DFT results

crystal & symmetry & system & functional & remark & CBM effective mass [m₀] \\
\hline
Mg2Be4Se3Te3 & P3m1 & - & DFT-LDA & doubtful & 0.38 \\
Zn$_5$CdSe$_2$Te$_4$ & P3m1, trigonal & - & r²SCAN & - & 0.12 \\
TaNb3N4 & Cm & - & WC & - & 0.47 \\
ordered CdS$_{0.25}$Se$_{0.75}$ & Pmm2, orthorhombic & constrained to the Hg$_4$SSe$_3$ lattice & GGA-PBEsol & - & 0.06 \\
Ag$_2$SiS$_3$ & P2$_1$/c, monoclinic & uniaxial strain ∥ [010]: +2% & r²SCAN & - & 0.26 \\
RbSbF$_4$ & C2, monoclinic & - & mTASK & - & 1.59 \\
Pb$_3$BaS$_4$ & P4/mmm, tetragonal & - & AM05 & - & 0.18 \\
C$_{16}$H$_{48}$Ge$_4$In$_2$P$_2$ & P$\bar{1}$, triclinic & - & HSE06+D3 & - & 0.50 \\
CoRhTiGe & R3m, rhombohedral & - & GGA-PBEsol & doubtful: the gap is so narrow that the bands may be inverted & 0.61 \\
ordered MgSe$_{0.125}$Te$_{0.875}$ & Pmm2, orthorhombic & uniaxial strain ∥ [010]: +4.5% & HSE & - & 0.20 \\
ordered GaTe$_{0.5}$Se$_{0.5}$ & P6$_3$mc, hexagonal & - & DFT-LDA & - & 0.10 \\
PbTlI$_2$Br & Pmmm, orthorhombic & 1.5 GPa & r²SCAN & doubtful & 0.55 \\
Al$_7$P$_4$Sb$_3$ & R3m, rhombohedral & - & r²SCAN & - & 0.37 \\
YbLaSe$_2$S & Cmc2$_1$, orthorhombic & uniaxial strain ∥ [010]: +0.75% & r²SCAN & - & 0.55 \\
YCa$_3$NP$_2$ & Immm, orthorhombic & - & r²SCAN & - & 0.29 \\
In$_2$Si$_2$O$_7$ & P2$_1$/m, monoclinic & - & GGA-PBEsol & - & 0.32 \\